Computed values

According to r2SCAN ΔSCF on r2SCAN+rVV10 geometries, a C atom (bonded to 3 H and C; C-C 1.52 Å) of intact adsorbed AlEt3 on bare W(110) slab (at a coverage of 0.88/nm²) (remark: not checked against measurements; at best metastable, as a reacted form is lower) has a core-level C 1s binding-energy shift (relative to C bonded to 3 H and C in gaseous AlEt3, after adding the adsorbate-free surface's work function) of -0.79 eV, an initial-state part of the C 1s shift (relative to C bonded to 3 H and C in gaseous AlEt3, after adding the adsorbate-free surface's work function) of 1.88 eV and a final-state (screening) part of the C 1s shift (relative to C bonded to 3 H and C in gaseous AlEt3, after adding the adsorbate-free surface's work function) of -2.67 eV.